Calculated properties

GFN1-xTB (tight binding) run on hexagonal-diamond Ge, at 3 gigapascals finished: lowest q = 0 optical phonon frequency ν_opt (minus sign if imaginary) = 44.07 cm⁻¹